{"formula": "Be1 Mg1 P4 Pb1 Sn1", "sg": "No. 40", "xc": "PET-OMAD-S+D3(BJ) (machine-learned potential)", "Hill-averaged shear modulus GH [GPa]": 26.89, "Hill Young's modulus EH [GPa]": 70.91, "highest Γ-point phonon frequency of the simulation cell [1/cm]": 637.2, "energy per atom referenced to the I-4 atomic arrangement [meV/atom]": 18.33, "Poisson's ratio (Voigt–Reuss–Hill average)": 0.319, "speed of sound (longitudinal, polycrystalline) [km/s]": 4.690}
{"formula": "Ba5 O15 Sb3 Ta1", "sg": "No. 156", "xc": "MACE-MPA-0 (machine-learned potential)", "Hill-averaged shear modulus GH [GPa]": 30.75, "Hill Young's modulus EH [GPa]": 84.17, "second-order elastic constant C11 [GPa]": 192.7, "second-order elastic constant C12 [GPa]": 83.43, "second-order elastic constant C13 [GPa]": 61.13, "second-order elastic constant C33 [GPa]": 169.0}
{"formula": "Ca1 Ge3 Mn3 O12 Si1", "sg": "No. 148", "xc": "DFT (PBEsol)", "remark": "not the ground state", "Hill-averaged shear modulus GH [GPa]": 116.4, "Hill Young's modulus EH [GPa]": 293.5, "second-order elastic constant C11 [GPa]": 363.8, "second-order elastic constant C12 [GPa]": 128.3, "second-order elastic constant C13 [GPa]": 122.2, "second-order elastic constant C33 [GPa]": 370.6}
{"formula": "Sr2CaRhS6", "sg": "P21/c", "xc": "PET-OMat-S (machine-learned potential)", "Hill-averaged shear modulus GH [GPa]": 21.79, "Hill Young's modulus EH [GPa]": 57.76, "Poisson's ratio (Voigt–Reuss–Hill average)": 0.326, "speed of sound (longitudinal, polycrystalline) [km/s]": 4.760, "transverse wave speed cT in a polycrystalline solid [km/s]": 2.421, "Debye temperature from elastic wave velocities [K]": 284.8}